Simulation summary

We ran r2SCAN meta-GGA on Al on In's site next to N on O's site in bixbyite In2O3 (space group Ia-3) (charge +2, C1 symmetry, local vibrational mode: the 2nd highest of 3 found about its light atoms, shared by the defect's Al and N) (remark: its lab check passed, but had no case like this) and found that its mode frequency (harmonic) is 682 cm-1 and its harmonic frequency ω with nitrogen-15 substituted for the defect's nitrogen-14 atom is 670 cm-1.
We ran DFT (PBEsol) on the band of the antisymmetric deformation of CH3 bonded to N (mixed with the umbrella of CH3 bonded to N; 12 modes per cell) at the reacting site after the step O-H* + Hf(NMe2)4 → O-Hf(NMe2)3* + HNMe2 on β-Si3N4(0001) surface terminated with 6.0 OH and 6.0 NH per nm² (1.5 nm² cell) (remark: such values missed their lab check in r2SCAN+rVV10; the product may have lower forms) and found that its intensity-weighted average harmonic wavenumber is 1413 cm-1.
We ran r2SCAN meta-GGA on the boron-boron pair (B_Ga–B_Ga) in GaN (charge +1, C1 symmetry, local vibrational mode: the 6th highest of 13 found about its light atoms) (remark: further local modes may be missing; may lie within the host's longitudinal optical band) and found that its mode frequency (harmonic) is 750 cm-1 and its harmonic vibrational wavenumber after ¹¹B → ¹⁰B substitution at both B sites of the defect is 770 cm-1.
We ran rev-vdW-DF2 on the band of the antisymmetric C-H stretch of CH3 bonded to C (2 modes per cell) at the reacting site after the step O-H* + Ru(EtCp)2 → O-Ru(EtCp)* + EtCpH on hydroxylated α-Al2O3(0001), with 15.3 bridging OH per nm² (1.4 nm² cell) (remark: such values missed their lab check in r2SCAN+rVV10; the product may have lower forms) and found that its intensity-weighted average harmonic wavenumber is 3001 cm-1.
We ran rev-vdW-DF2 on the band of the symmetric C-H stretch of CH2 bonded to C and O (3 modes per cell) at the reacting site after the step O-H* + Hf(OEt)4 → O-Hf(OEt)3* + EtOH on SiO2(101) (α-cristobalite, 4.9 single silanols/nm²) (1.6 nm² cell) (remark: such values missed their lab check in r2SCAN+rVV10; the product may have lower forms) and found that its intensity-weighted average harmonic wavenumber is 2900 cm-1.
We ran r2SCAN meta-GGA on the nitrogen-phosphorus pair (N_O–P_Si) in zircon-type HfSiO4 (charge +1, Cs symmetry, local vibrational mode: the only one) (remark: its lab check passed, but had no case like this; may lie within the host's longitudinal optical band) and found that its mode frequency (harmonic) is 1131 cm-1 and its harmonic frequency ω with nitrogen-15 substituted for the defect's nitrogen-14 atom is 1129 cm-1.
We ran DFT (PBEsol) on the band of the Si-Si stretch of SiH3 bonded to Si (mixed with the motion of the slab's own bonds; one mode per cell) at the reacting site after the step Si2H6(g) → Si2H5* + H* (at the two atoms of one dimer (bare Si and bare Si)) on adsorbate-free Si0.25Ge0.75(001)-2×1 (2.5 nm² cell) (remark: the product may have lower forms) and found that its harmonic normal-mode frequency is 395 cm-1.
We ran DFT (PBEsol) on the band of the antisymmetric C-H stretch of CH3 bonded to N (mixed with the C-H stretch of CH3 bonded to N; the lower in wavenumber of 2 such; 2 modes per cell) at the reacting site after the step HfCp(NMe2)3 → Hf(C5H5)(NMe2)2* + NMe2* on clean Si(100)-p(2×2) with buckled dimers (1.2 nm² cell) (remark: the product may have lower forms) and found that its intensity-weighted average harmonic wavenumber is 2916 cm-1.
We ran rev-vdW-DF2 on the band of the antisymmetric C-H stretch of CH3 bonded to N (the highest in wavenumber of 3 such; 2 modes per cell) at the reacting site after the step Ti(NMe2)4 → Ti(NMe2)3* + NMe2* on uncovered (111) face of iridium (1.0 nm² cell) (remark: such values missed their lab check in r2SCAN+rVV10; the product may have lower forms) and found that its intensity-weighted average harmonic wavenumber is 3048 cm-1.
When the band of the antisymmetric C-H stretch of CH3 bonded to N (the 3rd highest in wavenumber of 3 such; 6 modes per cell) at the reacting site after the step Si-H* + Hf(NMe2)4 → Si-Hf(NMe2)3* + HNMe2 on 4H-SiC(0001), with one H on each top Si atom (1.0 nm² cell) is calculated with rev-vdW-DF2 (remark: the product may have lower forms), the intensity-weighted average harmonic wavenumber is 2901 cm-1.
When the vacancy-hydrogen pair (V_O–H_i) in alpha-quartz GeO2 (space group P3121, no. 152) (charge -1, C2 symmetry, local vibrational mode: the highest of 4, mainly a stretch of O-H) is calculated with HSE06 at r²SCAN's lattice (remark: the structure may be metastable in r2SCAN), the mode frequency (harmonic) is 3762 cm-1.
We ran r2SCAN meta-GGA on the nitrogen-scandium pair (N_O–Sc_Hf) in ferroelectric orthorhombic HfO2 (charge +3, at a 3-fold site of O, C1 symmetry, local vibrational mode: the 2nd highest of 2, an asymmetric O-N-O stretch) (remark: its lab check passed, but had no case like this) and found that its mode frequency (harmonic) is 914 cm-1 and its harmonic frequency ω with nitrogen-15 substituted for the defect's nitrogen-14 atom is 897 cm-1.